Computed values

Si5CGe4(010) surface [Cm], 5.6-Å-thick slab by DFT-PBEsol => electronic density of states near the Fermi level (within about 0.2 eV) 0.225 states/eV per atom
AgAu(110) surface [Pmma], 12.2-Å-thick slab by DFT-HSE06 => electronic density of states near the Fermi level (within about 0.2 eV) 0.247 states/eV per atom
Ag4CuIn [P4/mmm], (110) surface, 8.4 Å film by DFT-PBEsol => electronic density of states near the Fermi level (within about 0.2 eV) 0.397 states/eV per atom
InSrN(100) surface [P4/nmm], 7.7-Å-thick slab by r2SCAN+D3(BJ)-ATM (remark: doubtful) => electronic density of states near the Fermi level (within about 0.2 eV) 0.186 states/eV per atom
NiPt3Fe2(110) surface [P4/mmm], 3.8-Å-thick slab by DFT-r2SCAN => electronic density of states near the Fermi level (within about 0.2 eV) 0.897 states/eV per atom, spin polarization P close to the Fermi level -68.99 %, largest on-site spin moment 3.505 μ_B
GaInAu3Sb(001) surface [P2_1/m], 8.1-Å-thick slab by DFT-PBEsol => electronic density of states near the Fermi level (within about 0.2 eV) 0.349 states/eV per atom
Mg2CuNiGe2, (010) film, about 12 Å thick ({001} on the underlying tetragonal axes), with Cd for the outermost Mg by DFT (LDA) => electronic density of states near the Fermi level (within about 0.2 eV) 0.508 states/eV per atom
Mo3Ti2S10 [Cm], 2D form, 2-layer by rVV10 => electronic density of states near the Fermi level (within about 0.2 eV) 0.365 states/eV per atom
Nb2WCrC2 [P4mm], (110) surface, 8.9 Å film by BLYP => electronic density of states near the Fermi level (within about 0.2 eV) 0.718 states/eV per atom
Sn2Te2Se [R-3m], 2D form, 1-layer-thick film by DFT-r2SCAN (remark: doubtful: the k-mesh, or the interpolation on it, may be too coarse) => electronic density of states near the Fermi level (within about 0.2 eV) 0.421 states/eV per atom
Co2IrW [Cmcm] by mBEEF => electronic density of states near the Fermi level (within about 0.2 eV) 0.439 states/eV per atom, spin polarization P close to the Fermi level 14.55 %, largest on-site spin moment 1.075 μ_B
ordered SrMg0.5Zn0.5(11-20) surface [R3m], 9.5-Å-thick slab by v2-sregTM => electronic density of states near the Fermi level (within about 0.2 eV) 1.093 states/eV per atom
GaNi3Te2 [P6_3/mmc], 2D form, 4-layer by r2SCAN+rVV10 => electronic density of states near the Fermi level (within about 0.2 eV) 0.593 states/eV per atom
InCuTiMg, slab cut parallel to the (110) plane, approximately 11 Å thick by DFT-PBEsol => electronic density of states near the Fermi level (within about 0.2 eV) 0.958 states/eV per atom
CoLa2Si [R3m] by MVS => electronic density of states near the Fermi level (within about 0.2 eV) 0.980 states/eV per atom, average v_F 2.248 10⁵ m/s
Zn2LaAs2, slab cut parallel to the (10-11) plane, thickness ≈ 10 Å, indices referred to the ordered cell by DFT-r2SCAN => electronic density of states near the Fermi level (within about 0.2 eV) 0.405 states/eV per atom